Compound	Space group	System	Theory	Result	lab value
AgTaS3	Cmcm	(110) surface, 9.7 Å film	WC	ionization energy 5.45 eV	-
stishovite (silica)	P4₂/mnm	(100) surface, 8.4 Å thick film	RPBE	surface energy 0.89 J m⁻²	SiO2 (phase not stated): mean surface energy 0.287 J/m²
VScSi₄	-	(110) surface slab, approximately 8 Å thick, indexed in the unit cell of the ordered structure	DFT (PBEsol)	density of states N(E) averaged over approximately E_F ± 0.2 eV 0.662 states/eV per atom	-
MoW₃Te₇Se	Pm	-	PBE+D3(BJ)	ρ_calc 9.288 g/cm³; average nearest-neighbour interatomic distance 2.716 Å; length of lattice vector a 6.200 Å; b lattice parameter 3.454 Å; unit-cell edge length c 13.53 Å; lattice angle β of the conventional cell 91.90 deg	-